First-principles data

A slab cut parallel to the (101) plane of YNi2Cu4 (about 8 Å thick (on the ordered crystal's own axes), with Au for the outermost Cu) was studied in PBEsol, where its E_vac − E_F equals 4.99 eV.
Within HSE06, the tetragonal VPdAu (100) surface (I4mm, No. 107) (11.0 Å film) is found to have an E_vac − E_F of 4.44 eV.
Within r²SCAN, a slab cut parallel to the (001) plane of TiPSe (about 12 Å thick (on the ordered crystal's own axes), with S for the outermost Se) is found to have an E_vac − E_F of 5.37 eV.
Within r²SCAN+SOC, the (010) surface of Au2Ag7Ga2 (C2/m) (12.0 Å film) is found to have an E_vac − E_F of 4.43 eV.
The (010) surface of NiCu2Sn4 (C2/m) (6.2 Å film) was studied in vdW-DF2, where its E_vac − E_F equals 4.34 eV.
the hexagonal SrHgPb (11-20) surface (P6_3mc, No. 186) (10.0 Å film) was studied in PBEsol, where its E_vac − E_F equals 3.41 eV.
Within r²SCAN+D3(BJ)-ATM+SOC, the tetragonal BaCu2GaS4 (100) surface (I-42m, No. 121) (9.5 Å film) (remark: doubtful: the cell's symmetry or starting geometry may have kept it from a lower structure) is found to have an E_vac − E_F of 5.41 eV.
the tetragonal Pt3Pd2 (110) surface (I4/mmm, No. 139) (3.9 Å film) was studied in r²SCAN+SOC, where its E_vac − E_F equals 5.50 eV.
Within r²SCAN+D3(BJ), a sheet of HfVSe4 (P21/m) (1 layer) is found to have an E_vac − E_F of 5.77 eV.
the hexagonal ScIrSn (10-10) surface (P-62m, No. 189) (19.5 Å film) was studied in r²SCAN+D3(BJ), where its E_vac − E_F equals 4.09 eV.
The (110) surface of HfTiNbSi6 (Imm2) (6.9 Å film) was studied in PBEsol, where its E_vac − E_F equals 3.90 eV.
the tetragonal CaNi2Ga2 (100) surface (P4/nmm, No. 129) (8.2 Å film) was studied in HSE06, where its E_vac − E_F equals 3.82 eV.
the orthorhombic BaInAs (001) surface (Pnma, No. 62) (9.5 Å film) was studied in LDA, where its E_vac − E_F equals 3.66 eV.
Within r²SCAN, the (110) surface of Sc4Rh5In (P4/mmm) (9.1 Å film) is found to have an E_vac − E_F of 4.14 eV.
Within WC, a (001) film of Mg3PdIn (about 9 Å thick (on the ordered crystal's own axes)) is found to have an E_vac − E_F of 4.01 eV.
Within HSE06, a slab cut parallel to the (11-20) plane of NiSnBi (about 8 Å thick (on the ordered crystal's own axes), with Sb for the outermost Sn) is found to have an E_vac − E_F of 4.34 eV.